{"compound": "monoclinic CuPt₄W", "space_group": "C2/m", "method": "r2SCAN meta-GGA", "Re εr at 633 nm wavelength": -5.6, "ε″(633 nm)": 26}